| compound | space group | system | functional | remark | result |
|---|---|---|---|---|---|
| BaGa2Se4 | Cccm | P substituting for Se (site 1 of 2), 1 in 16 | HSE06 hybrid DFT | - | theoretical widest gap near the Fermi level 1.081 eV; theoretical gap between filled and empty levels 1.013 eV; net spin moment of the cell 1 μB; largest spin moment on one atom 0.341 μB |
| Ti4TaRu | C2/m | (010) surface, 4.5 Å film | HSE06 hybrid DFT | - | work function 4.31 eV |
| Zn8S3Se4Te | Pm, monoclinic | neutral native Se interstitial, pure-element reservoirs, 32-atom supercell | HSE06 hybrid DFT | doubtful: it includes the strain energy of another functional's geometry | formation energy 2.65 eV |
| Ti3ZnCN | P-3m1 | Si substituting for C, 1 in 8 | r2SCAN meta-GGA | - | substitution energy 4.01 eV |
| NaAlSi | P4/nmm | (100) surface, 8.2 Å film | PET-OMAD-S (machine-learned potential) | - | surface energy 0.70 J/m² |
| Zr3Ti3Ge2P | P-62m | neutral Ti vacancy, 27-atom cell | r2SCAN meta-GGA | - | density of states within about 0.4 eV of the Fermi level 0.668 states/eV per atom |
| AuCs5AsP | R3m, rhombohedral | - | HSE06 hybrid DFT | - | bulk modulus 17 GPa |
| Ni4Zr3Ge4 | Immm, orthorhombic | - | r2SCAN meta-GGA | - | density of states within about 0.4 eV of the Fermi level 0.406 states/eV per atom |
| BaGa4O7 | Pmn21 | - | GW (G0W0 from r²SCAN) | - | theoretical widest gap near the Fermi level 4.975 eV; theoretical gap between filled and empty levels 4.975 eV |
| PbN3Br (010) | Pnma, orthorhombic | 6.3 Å thick | r2SCAN meta-GGA | - | theoretical band gap 2.55 eV |
| Sc4Rb3CsS8 | R3m, rhombohedral | - | r²SCAN+rVV10 | - | theoretical band gap 2.15 eV |
| Cu2CeSi2 (100) | I4/mmm, tetragonal | 4.0 Å thick | r2SCAN meta-GGA | - | surface energy 1.70 J/m² |
| WVAsP | Pmn2_1, orthorhombic | - | r2SCAN meta-GGA | - | formation energy -0.48 eV per atom |
| rock-salt NpAs (001) | - | 14.3 Å thick | DFT-LDA | - | work function 3.89 eV |
| Be2Ge2PSb3 | C2, monoclinic | - | MACE-MPA-0+D3(BJ) (machine-learned potential) | - | volume 22.7 Å³ per atom |
| Mn3PtS8 | R-3m | sheet, 2 layers | HSE06 hybrid DFT | - | ionization potential 6.22 eV |